Calculations on rhombohedral Fe3Co2 (0001) (R-3m, #166) with DFT-r2SCAN yield a work function of 4.00 eV.

Calculations on rhombohedral Ba2Pt (R-3m, #166) with DFT-r2SCAN yield a crystallographic density D_x of 5.65 g/cm³, a formation energy ΔE_cp relative to the most competing phases of -38 meV/atom, an energy of cohesion of 3.97 eV/atom and a D(E_F) of 0.46 per eV per atom.

Calculations on half-Heusler HfNiSn (210) (F-43m, #216) (spin polarization neglected) with DFT-r2SCAN (remark: may be polar) yield a surface energy of 2.21 J/m2.

Calculations on CaCu4P3 (P4/mmm) with DFT-r2SCAN yield an RMS Fermi velocity v_F,rms of 6.08 10⁵ m/s, a ħω_p,a of 4.13 eV, an ω_p,b of 4.13 eV and a plasma frequency ω_p along c of 4.43 eV.